Simulation summary

Crystal & Symmetry & Method & Remark & Result & expt. \\
\hline
Na$_3$SrAu & P4mm & r2SCAN+rVV10 & - & cell volume per atom 32.9 Å³/atom & - \\
SmBi(AsO$_4$)$_2$ & I-4 & DFT (r2SCAN) & - & volumetric mass density 7.07 g cm⁻³; energy above the lowest-energy combination of other phases 0 meV/atom & - \\
Sr$_2$HgUO$_6$ & R-3m & DFT (r2SCAN) & - & net spin moment 0.00 μ_B/atom & - \\
CuNbOCl$_4$ & P1 & r2SCAN+rVV10 & - & cell volume per atom 21.2 Å³/atom & - \\
BaLaNi$_3$As$_3$O & P4/nmm & r2SCAN, from the Fermi surface & - & mean intraband plasma frequency 4.01 eV & - \\
Zr$_2$CI$_2$ & P-3m1 & DFT-PBEsol & - & electrical resistivity of a square nanowire 8 nm wide at room temperature 61.7 μΩ-cm & - \\
pyrite-type platinum diantimonide & - & DFT (r2SCAN) & - & incompressibility 118 GPa & - \\
BiBr$_2$Cl & C2/m & r2SCAN+rVV10 & - & volumetric mass density 4.92 g cm⁻³; energy above the lowest-energy combination of other phases 10 meV/atom; cohesive energy (E$_{coh}$) 2.64 eV/atom & - \\
GeBrF & Pnma & DFT (r2SCAN) & - & volumetric mass density 3.86 g cm⁻³; energy above the lowest-energy combination of other phases 56 meV/atom; cohesive energy (E$_{coh}$) 3.36 eV/atom & - \\
mercury(II) molybdate & C2/c & hybrid DFT (HSE06) & - & calculated E$_g$ 3.52 eV & - \\
NiAlSi & Pnma & DFT (r2SCAN) & - & width of the spectral range with hyperbolic behavior 0.00 eV; metric chroma (C*) 3; perceptual lightness L* 79; CIELAB a* -3; b* component in CIE L*a*b* color space 0.00; lowest plasma energy E$_p$ over electric-field directions 4.81 eV & - \\
calcium nitride fluoride & Fd-3m & DFT (r2SCAN) & - & volumetric mass density 3.07 g cm⁻³; energy above the lowest-energy combination of other phases -68 meV/atom; cohesive energy (E$_{coh}$) 4.72 eV/atom & - \\
Cs$_2$Cl$_3$ & P4$_2$/mnm & r2SCAN+rVV10 & - & E$_f$ -1.83 eV/atom & - \\
Nb$_2$MoGe$_2$ & P4/mbm & DFT (r2SCAN) & - & E$_f$ -0.34 eV/atom & - \\
Sn$_2$SeBr$_2$ & C2/m & r2SCAN+rVV10 & - & cell volume per atom 31.0 Å³/atom & - \\
calcium chlorite & C2/m & r2SCAN+rVV10 & without LO-TO splitting & highest phonon wavenumber at q = 0 (without LO–TO splitting) 868 cm^-1 & - \\
NaCuTe & P4/nmm & r2SCAN+rVV10 & without LO-TO splitting & highest phonon wavenumber at q = 0 (without LO–TO splitting) 174 cm^-1 & - \\
Cs2NaCrCl6 & Fm-3m & time-dependent LDA & - & energy of the dominant peak in the electron energy-loss spectrum from time-dependent DFT 22.4 eV & - \\
Zr$_2$NH & P3m1 & DFT (r2SCAN) & - & E$_f$ -1.29 eV/atom & - \\
RbHClF & Ima2 & r2SCAN, of the electrons alone, at long wavelengths & - & index of refraction (n) 1.465; birefringence δ 0.044 & - \\
LaMg2 & P63/mmc & linear response in r2SCAN & - & r2SCAN electron-phonon coupling strength 0.83 & - \\
hexagonal lithium zinc antimonide & - & hybrid DFT (HSE06) & - & net spin moment 0.00 μ_B/atom & - \\
Na$_3$Bi$_4$ & I-43d & r2SCAN+rVV10 & - & cell volume per atom 30.1 Å³/atom & - \\
antimony trifluoride & C2 & r2SCAN+rVV10 & - & volumetric mass density 4.47 g cm⁻³; energy above the lowest-energy combination of other phases 38 meV/atom; cohesive energy (E$_{coh}$) 3.84 eV/atom & SbF3 (Ama2): cohesive energy = 3.66 eV per atom (heats of formation); SbF3 (orthorhombic, Ama2): density = 4.379 g/cm³ (294 K) \\